First-principles data

2H-copper aluminum oxide, Pt-on-Al substitution (PtAl), 12.5% Pt substitution by DFT-LDA → calculated widest gap near the Fermi level 1.166 eV, calculated gap between filled and empty levels 0.000 eV
TaPt2S2Se4 in Cm, two-dimensional crystal, 1 ML by r2SCAN+D3(BJ) → calculated band gap 0.00 eV
Sc3ZnGa2 in P4/mmm by DFT-LDA → density of states within about 0.4 eV of the Fermi level 0.601 states/eV per atom
Nb2Co3Cu(010) slab in Ama2, 4.1-Å-thick slab by MACE-MPA-0 (machine-learned potential) → surface energy 2.15 J/m²
BeLa3CrS7 in P63, neutral La vacancy, 24-atom cell by GAM (remark: not the ground state) → net spin moment of the cell 7.056 μB, largest spin moment on one atom 3.019 μB
TiNi2Si6(10-10) slab in P-3m1, 12.8-Å-thick slab by TM → density of states within about 0.2 eV of the Fermi level 0.368 states/eV per atom
KRhTe2 in P-3m1, Co-on-Rh substitution (CoRh), sublattice concentration 1/9 by MACE-MPA-0 (machine-learned potential) → substitution energy 0.96 eV
HgS (mercury sulfide) in Pmn2_1, (100) face, 15.3-Å-thick slab by HSEsol → calculated smallest direct gap 1.625 eV [lab value: bulk HgS (P3121): band gap = 2.0 eV (red form)]
HfMnIr2 in Fm-3m by r²SCAN → spin polarisation near the Fermi level 44.69 %, largest spin moment on one atom 4.156 μB
BaRhAl6 in P4/mmm, neutral interstitial Rh (Rh_i), 32-atom supercell, referenced to the pure elements by WC (remark: doubtful: it includes the strain energy of another functional's geometry) → formation energy -1.65 eV
RbLaTl2Br6 in R3, Sr-on-Rb substitution (SrRb), sublattice concentration 1/4 by r²SCAN → substitution energy 0.67 eV
FeCo3(11-20) slab in R-3m, 6.2-Å-thick slab by HSE → net magnetic moment 2.25 μB per atom
Ga5AlN2As4 in Cm by HSE03 → density of states within about 0.4 eV of the Fermi level 0.019 states/eV per atom
CaGaAsO in P6_3mc by r2SCAN+D3(BJ) → hole mass (harmonic mean over directions) 0.233 m_e
LaCo in R-3m, Au-on-Co substitution (AuCo), sublattice concentration 1/14 by GGA-PBEsol → substitution energy -0.51 eV
RbGeF2Cl(010) slab in P2_1/m, 15.0-Å-thick slab by vdW-DF-C09 (remark: doubtful: it includes the strain energy of another functional's geometry) → surface energy 0.29 J/m²